We ran r2SCAN on Mg3Ag2Zn2P4 (P-3m1) and found that its imaginary part of the interband dielectric function at 0.5 eV is 5.5, its imaginary part of the interband dielectric function at 0.75 eV is 0.93, its imaginary part of the interband dielectric function at 1 eV is 1.3, its imaginary part of the interband dielectric function at 1.25 eV is 2.5, its imaginary part of the interband dielectric function at 1.5 eV is 3.3 and its imaginary part of the interband dielectric function at 2 eV is 6.6.
We ran r2SCAN on ZrNb (P4/nmm) and found that its imaginary part of the interband dielectric function at 0.5 eV is 85, its imaginary part of the interband dielectric function at 0.75 eV is 61, its imaginary part of the interband dielectric function at 1 eV is 46, its imaginary part of the interband dielectric function at 1.25 eV is 30, its imaginary part of the interband dielectric function at 1.5 eV is 26 and its imaginary part of the interband dielectric function at 2 eV is 17.
We ran r2SCAN on rhombohedral EuNaS₂ (R3̄m) and found that its imaginary part of the interband dielectric function at 3 eV is 0.59 and its imaginary part of the interband dielectric function at 5 eV is 4.1.
We ran r2SCAN on Nb2V3W (R-3m) and found that its imaginary part of the interband dielectric function at 3 eV is 17 and its imaginary part of the interband dielectric function at 5 eV is 17.